Simulation summary

r²SCAN run on SnO₂ (P42/mnm) doped on the O site at an atomic ratio Br/(Br+O) of 3.12% (1.7×10²¹ cm⁻³), periodic array of neutral dopants, at the undoped r2SCAN lattice, site symmetry m (remark: the same calculation in HSE06 missed its lab check; another form is close in energy, and other methods may prefer it) finished: SOC-induced change in the optical effective mass (undoped host, rigid-band approximation, same electron concentration) = 0.0 %
r²SCAN run on SiGe (F-43m) with Ga replacing 3.12% of the Si atoms (7.3×10²⁰ cm⁻³), ordered-alloy model, periodic arrangement of neutral dopant atoms, cell size and shape as in the undoped r2SCAN bulk (remark: the same calculation in HSE06 missed its lab check) finished: SOC correction to m*_opt for the undoped host with rigid bands filled to the same hole density = 8 %
r2SCAN on r2SCAN+rVV10 geometries run on vanadium-doped 2H-WS₂ (P63/mmc) at a doping level of 7.7×10²⁰ atoms/cm³ (4.17% W-site substitution), bulk layered phase, periodic dopants (q = 0), cell fixed to the undoped r2SCAN+rVV10 lattice (remark: the same calculation in HSE06 missed its lab check) finished: SOC correction to m*_opt for the undoped host with rigid bands filled to the same hole density = 0.0 %
r²SCAN run on bulk Ge (Fd-3m) containing Sb_Ge defects at a site fraction of 1.85% (8.1×10²⁰ cm⁻³), periodic array of neutral dopants, at the undoped r2SCAN lattice, conduction band edge taken at L (remark: the same calculation in HSE06 missed its lab check) finished: SOC-induced change in the optical effective mass (undoped host, rigid-band approximation, same electron concentration) = 0.0 %